Relaxed structures from a DFT study of Cu(cyclo[CCH2CH2CHCHCH2CH2CH]) adsorbed on Al/Cu-terminated θ-CuAl2(101)

They can include metastable forms and reference structures, such as a clean host or a free molecule. Learned potentials proposed many of the starting structures, and made any amorphous part.

A slab (Al48C8Cu25H11), relaxed in rev-vdW-DF2 with the first 30 atoms held:
92
Lattice="12.0884 0 0 -3.0221 11.6434 0 0 0 25" pbc="T T F"
Al 3.979 2.763 6
Al 10.023 2.763 6
Al 0.957 6.644 6
Al 7.001 6.644 6
Al -2.065 10.525 6
Al 3.979 10.525 6
Cu 0 1.254 6.348
Cu 6.044 1.254 6.348
Cu 3.022 5.135 6.348
Cu 9.066 5.135 6.348
Cu 0 9.016 6.348
Cu 6.044 9.016 6.348
Al 0.957 3.626 6.696
Al 7.001 3.626 6.696
Al 3.979 7.507 6.696
Al 10.023 7.507 6.696
Al 0.957 11.388 6.696
Al 7.001 11.388 6.696
Al 2.065 1.235 7.896
Al 8.11 1.235 7.896
Al -0.957 5.116 7.896
Al 5.088 5.116 7.896
Al 2.065 8.997 7.896
Al 8.11 8.997 7.896
Cu 3.022 3.607 8.244
Cu 9.066 3.607 8.244
Cu 0 7.488 8.244
Cu 6.044 7.488 8.244
Cu 3.022 11.369 8.244
Cu 9.066 11.369 8.244
Al 5.073 2.081 8.592
Al 11.099 2.067 8.576
Al 2.033 5.958 8.588
Al 8.116 5.966 8.636
Al -0.972 9.844 8.599
Al 5.069 9.843 8.589
Al 0.976 3.536 9.7
Al 7.01 3.56 9.765
Al 3.984 7.457 9.77
Al 10.039 7.486 9.76
Al 0.966 11.323 9.759
Al 7.007 11.333 9.754
Cu 3.015 2.036 10.14
Cu 9.045 2.038 10.147
Cu 6.028 5.927 10.15
Cu 3.008 9.804 10.131
Cu 9.046 9.825 10.13
Cu -0.036 5.932 10.185
Al 0.976 0.49 10.5
Al 6.996 0.501 10.504
Al 4.019 4.346 10.504
Al 10.022 4.358 10.517
Al 0.979 8.278 10.453
Al 6.95 8.299 10.475
Al 11.081 1.945 11.637
Al 2.057 5.873 11.552
Al 5.039 1.992 11.672
Al 8.054 5.905 11.674
Al -1.056 9.783 11.735
Al 5.003 9.769 11.676
Cu 0.051 4.223 11.922
Cu 3.046 0.426 12.029
Cu 9.062 0.421 12.036
Cu 6.072 4.308 12.042
Cu 8.977 8.214 11.957
Cu 3.023 8.188 12.076
Al 1.669 2.476 12.347
Al 7.701 2.51 12.345
Al 4.693 6.402 12.339
Al -1.373 6.456 12.314
Al 7.689 10.3 12.345
Al 1.742 10.358 12.302
Cu 0.614 8.21 12.971
H 1.147 5.86 13.913
C -0.677 6.912 14.156
H 9.66 8.115 14.417
C 0.595 6.562 14.556
C -1.684 7.603 15.055
H 1.8 10.221 15.228
H -0.518 10.537 15.215
H 2.88 8.138 15.38
H 9.834 6.808 15.575
C 1.184 9.385 15.578
C -0.147 9.581 15.601
C 1.261 6.806 15.892
H 2.025 6.026 16.042
C 1.969 8.175 16.004
C -1.18 8.619 16.113
H -2.058 9.19 16.454
H 0.529 6.681 16.702
H -0.8 8.089 16.996
H 2.325 8.309 17.043

A slab (Al48C8Cu25H11), relaxed in rev-vdW-DF2 with the first 30 atoms held:
92
Lattice="12.0884 0 0 -3.0221 11.6434 0 0 0 25" pbc="T T F"
Al 3.979 2.763 6
Al 10.023 2.763 6
Al 0.957 6.644 6
Al 7.001 6.644 6
Al -2.065 10.525 6
Al 3.979 10.525 6
Cu 0 1.254 6.348
Cu 6.044 1.254 6.348
Cu 3.022 5.135 6.348
Cu 9.066 5.135 6.348
Cu 0 9.016 6.348
Cu 6.044 9.016 6.348
Al 0.957 3.626 6.696
Al 7.001 3.626 6.696
Al 3.979 7.507 6.696
Al 10.023 7.507 6.696
Al 0.957 11.388 6.696
Al 7.001 11.388 6.696
Al 2.065 1.235 7.896
Al 8.11 1.235 7.896
Al -0.957 5.116 7.896
Al 5.088 5.116 7.896
Al 2.065 8.997 7.896
Al 8.11 8.997 7.896
Cu 3.022 3.607 8.244
Cu 9.066 3.607 8.244
Cu 0 7.488 8.244
Cu 6.044 7.488 8.244
Cu 3.022 11.369 8.244
Cu 9.066 11.369 8.244
Al 5.07 2.08 8.589
Al 11.116 2.082 8.598
Al 8.078 5.949 8.576
Al 2.051 5.962 8.592
Al -0.989 9.839 8.588
Al 5.094 9.847 8.636
Al 10.043 7.417 9.7
Al 0.967 3.559 9.759
Al 7.008 3.571 9.754
Al 3.989 7.44 9.765
Al 0.963 11.337 9.768
Al 7.016 11.369 9.759
Cu 3.009 2.041 10.129
Cu 9.048 2.063 10.13
Cu -0.007 5.915 10.141
Cu 6.023 5.919 10.147
Cu 3.006 9.807 10.149
Cu 9.03 9.814 10.187
Al 0.98 0.515 10.454
Al 6.951 0.536 10.474
Al 3.974 4.383 10.503
Al 10.044 4.368 10.501
Al 0.996 8.226 10.505
Al 6.998 8.242 10.519
Al 8.06 5.825 11.636
Al -0.964 9.757 11.552
Al 5.006 2.009 11.674
Al 11.035 2.014 11.741
Al 2.017 5.872 11.671
Al 5.03 9.787 11.676
Cu 9.117 8.103 11.92
Cu 8.975 0.454 11.958
Cu 0.025 4.303 12.031
Cu 6.041 4.303 12.035
Cu 3.051 8.188 12.042
Cu 3.033 0.425 12.071
Al 7.691 2.54 12.345
Al 1.745 2.593 12.301
Al -1.354 6.354 12.347
Al 4.679 6.39 12.345
Al 1.675 10.282 12.339
Al 7.692 10.349 12.314
Cu 0.638 0.432 12.977
H -1.9 9.681 13.894
C 8.4 10.79 14.155
H 9.715 0.406 14.432
C -2.431 10.387 14.55
C 7.425 11.512 15.064
H 1.967 2.328 15.23
H -0.334 2.753 15.219
H 2.946 0.196 15.377
C 1.312 1.521 15.579
C -0.01 1.778 15.601
H 6.833 10.739 15.592
C -1.759 10.587 15.888
C 2.039 0.275 16.002
H -1.037 9.768 16.036
C 11.001 0.867 16.115
H 10.152 1.482 16.455
H -2.497 10.498 16.697
H 11.356 0.325 17.001
H 2.403 0.391 17.041

A slab (Al48C8Cu25H11), relaxed in rev-vdW-DF2 with the first 30 atoms held:
92
Lattice="12.0884 0 0 -3.0221 11.6434 0 0 0 25" pbc="T T F"
Al 3.979 2.763 6
Al 10.023 2.763 6
Al 0.957 6.644 6
Al 7.001 6.644 6
Al -2.065 10.525 6
Al 3.979 10.525 6
Cu 0 1.254 6.348
Cu 6.044 1.254 6.348
Cu 3.022 5.135 6.348
Cu 9.066 5.135 6.348
Cu 0 9.016 6.348
Cu 6.044 9.016 6.348
Al 0.957 3.626 6.696
Al 7.001 3.626 6.696
Al 3.979 7.507 6.696
Al 10.023 7.507 6.696
Al 0.957 11.388 6.696
Al 7.001 11.388 6.696
Al 2.065 1.235 7.896
Al 8.11 1.235 7.896
Al -0.957 5.116 7.896
Al 5.088 5.116 7.896
Al 2.065 8.997 7.896
Al 8.11 8.997 7.896
Cu 3.022 3.607 8.244
Cu 9.066 3.607 8.244
Cu 0 7.488 8.244
Cu 6.044 7.488 8.244
Cu 3.022 11.369 8.244
Cu 9.066 11.369 8.244
Al 5.091 2.086 8.622
Al 11.103 2.077 8.604
Al 2.041 5.96 8.589
Al 8.103 5.963 8.594
Al -0.986 9.842 8.595
Al 5.038 9.818 8.564
Al 7.007 11.296 9.656
Al 0.97 3.564 9.754
Al 7.022 3.605 9.765
Al 3.981 7.433 9.758
Al 10.035 7.457 9.757
Al 0.957 11.323 9.761
Cu 3.016 2.039 10.143
Cu -0.024 5.911 10.14
Cu 6.026 5.929 10.133
Cu 2.977 9.786 10.136
Cu 9.024 2.059 10.163
Cu 9.045 9.815 10.165
Al 0.983 0.491 10.495
Al 6.95 0.495 10.491
Al 3.987 4.384 10.492
Al 10.012 4.365 10.53
Al 0.945 8.24 10.511
Al 7.039 8.234 10.507
Al 11.094 1.975 11.618
Al 5.016 9.658 11.582
Al 5.019 2.028 11.704
Al 2.012 5.865 11.651
Al 8.05 5.866 11.666
Al -1.009 9.755 11.659
Cu 9.026 0.284 11.818
Cu 3.041 0.425 12.044
Cu 0.02 4.298 12.037
Cu 6.044 4.322 12.017
Cu 3.015 8.168 12.04
Cu 9.09 8.173 12.039
Al 1.702 2.545 12.325
Al 7.699 2.532 12.349
Al -1.343 6.405 12.327
Al 4.686 6.399 12.35
Al 1.649 10.263 12.339
Al 7.751 10.277 12.343
Cu 10.265 0.674 13.765
H 9.669 3.941 13.955
C 8.506 2.156 14.178
H 7.572 0.261 14.415
C 9.279 3.317 14.779
C 8.182 1.036 14.899
H 0.171 1.909 14.935
H 8.569 3.969 15.324
C 11.273 1.745 15.383
H 8.755 11.356 15.647
C 10.482 2.989 15.716
H -0.918 3.847 15.665
C 10.986 0.459 15.78
H 6.588 10.579 16.324
C 8.484 0.793 16.359
C 6.77 11.637 16.576
H 7.658 0.213 16.801
H 10.138 2.926 16.759
H 8.521 1.746 16.903
H 10.051 0.003 17.652

A slab (Al48C8Cu25H11), relaxed in rev-vdW-DF2 with the first 30 atoms held:
92
Lattice="12.0884 0 0 -3.0221 11.6434 0 0 0 25" pbc="T T F"
Al 3.979 2.763 6
Al 10.023 2.763 6
Al 0.957 6.644 6
Al 7.001 6.644 6
Al -2.065 10.525 6
Al 3.979 10.525 6
Cu 0 1.254 6.348
Cu 6.044 1.254 6.348
Cu 3.022 5.135 6.348
Cu 9.066 5.135 6.348
Cu 0 9.016 6.348
Cu 6.044 9.016 6.348
Al 0.957 3.626 6.696
Al 7.001 3.626 6.696
Al 3.979 7.507 6.696
Al 10.023 7.507 6.696
Al 0.957 11.388 6.696
Al 7.001 11.388 6.696
Al 2.065 1.235 7.896
Al 8.11 1.235 7.896
Al -0.957 5.116 7.896
Al 5.088 5.116 7.896
Al 2.065 8.997 7.896
Al 8.11 8.997 7.896
Cu 3.022 3.607 8.244
Cu 9.066 3.607 8.244
Cu 0 7.488 8.244
Cu 6.044 7.488 8.244
Cu 3.022 11.369 8.244
Cu 9.066 11.369 8.244
Al 5.095 2.084 8.635
Al 11.096 2.077 8.59
Al 2.047 5.962 8.588
Al 8.095 5.964 8.595
Al -0.973 9.841 8.592
Al 5.057 9.832 8.576
Al 7.021 11.3 9.704
Al 0.967 3.575 9.767
Al 7.016 3.604 9.763
Al 10.038 7.436 9.77
Al 3.988 7.452 9.752
Al 0.966 11.32 9.764
Cu 3.007 2.042 10.147
Cu -0.009 5.927 10.137
Cu 6.027 5.942 10.132
Cu 3.002 9.802 10.147
Cu 9.058 9.794 10.142
Cu 9.025 2.059 10.2
Al 10.064 4.404 10.42
Al 0.992 0.465 10.508
Al 6.995 0.485 10.521
Al 3.935 4.413 10.472
Al 7.023 8.245 10.502
Al 0.952 8.266 10.504
Al 11.127 2.006 11.553
Al 5.038 9.705 11.636
Al 5.025 2.025 11.684
Al 1.993 5.892 11.667
Al 8.032 5.872 11.714
Al -1.006 9.753 11.669
Cu 9.114 0.337 11.92
Cu 3.051 0.423 12.041
Cu 5.955 4.332 11.961
Cu 3.021 8.185 12.034
Cu 9.094 8.174 12.031
Cu 0.035 4.309 12.071
Al 1.685 2.516 12.342
Al 7.675 2.587 12.346
Al -1.297 6.441 12.336
Al 4.663 6.412 12.345
Al 7.71 10.227 12.348
Al 1.657 10.272 12.345
Cu 9.74 4.224 12.905
H 10.162 1.856 13.841
C 8.441 3.041 14.165
C 9.702 2.6 14.513
H 7.284 5.802 14.5
H 6.478 3.65 14.78
C 7.517 3.759 15.143
H 9.297 6.795 15.132
C 7.727 5.276 15.365
H -0.527 2.818 15.491
C 9.126 5.793 15.542
C 10.5 2.714 15.784
H 7.552 3.22 16.103
C 10.161 5.191 16.146
H 7.104 5.583 16.227
H -0.965 5.715 16.155
H 10.44 1.733 16.295
C 10.137 3.831 16.778
H 9.16 3.631 17.236
H 10.873 3.797 17.597

A slab (Al48C8Cu25H11), relaxed in rev-vdW-DF2 with the first 30 atoms held:
92
Lattice="12.0884 0 0 -3.0221 11.6434 0 0 0 25" pbc="T T F"
Al 3.979 2.763 6
Al 10.023 2.763 6
Al 0.957 6.644 6
Al 7.001 6.644 6
Al -2.065 10.525 6
Al 3.979 10.525 6
Cu 0 1.254 6.348
Cu 6.044 1.254 6.348
Cu 3.022 5.135 6.348
Cu 9.066 5.135 6.348
Cu 0 9.016 6.348
Cu 6.044 9.016 6.348
Al 0.957 3.626 6.696
Al 7.001 3.626 6.696
Al 3.979 7.507 6.696
Al 10.023 7.507 6.696
Al 0.957 11.388 6.696
Al 7.001 11.388 6.696
Al 2.065 1.235 7.896
Al 8.11 1.235 7.896
Al -0.957 5.116 7.896
Al 5.088 5.116 7.896
Al 2.065 8.997 7.896
Al 8.11 8.997 7.896
Cu 3.022 3.607 8.244
Cu 9.066 3.607 8.244
Cu 0 7.488 8.244
Cu 6.044 7.488 8.244
Cu 3.022 11.369 8.244
Cu 9.066 11.369 8.244
Al 5.051 2.072 8.608
Al 11.133 2.082 8.631
Al 2.049 5.968 8.588
Al 8.086 5.958 8.591
Al -0.986 9.829 8.579
Al 5.067 9.841 8.591
Al 0.981 11.297 9.701
Al 0.973 3.601 9.756
Al 7.009 3.569 9.769
Al 3.998 7.434 9.771
Al 10.026 7.454 9.751
Al 7.008 11.322 9.762
Cu 9.047 2.037 10.139
Cu -0.026 5.942 10.124
Cu 6.031 5.924 10.145
Cu 3.017 9.792 10.141
Cu 2.981 2.046 10.193
Cu 9.046 9.805 10.15
Al 4.017 4.4 10.412
Al 0.947 0.487 10.535
Al 7.01 0.481 10.519
Al 9.988 4.407 10.474
Al 0.981 8.247 10.487
Al 6.995 8.262 10.505
Al 5.057 1.999 11.638
Al 2.002 5.866 11.649
Al -1.005 9.685 11.637
Al 11.049 2.032 11.687
Al 8.045 5.889 11.658
Al 5.035 9.755 11.659
Cu 3.069 0.312 11.916
Cu 9.088 0.42 12.037
Cu -0.069 4.34 11.961
Cu 3.051 8.165 12.029
Cu 9.061 8.182 12.036
Cu 6.089 4.306 12.074
Al 7.749 2.522 12.333
Al 1.595 2.563 12.345
Al -1.37 6.418 12.344
Al 4.702 6.4 12.347
Al 1.678 10.217 12.338
Al 7.693 10.27 12.341
Cu 3.724 4.082 12.874
H 3.405 0.932 14.137
C 2.45 2.848 14.171
H 1.696 4.825 14.198
C 2.33 4.1 14.729
C 3.012 1.643 14.893
H 6.104 2.209 15.121
H 2.151 1.112 15.346
H 6.213 4.529 15.285
C 5.237 2.714 15.562
C 5.293 4.052 15.643
H 4.358 5.949 15.572
C 4.102 1.824 15.979
C 2.781 4.572 16.093
H 4.498 0.82 16.203
C 4.259 5.015 16.155
H 2.164 5.441 16.373
H 2.581 3.796 16.844
H 3.648 2.181 16.913
H 4.498 5.297 17.197
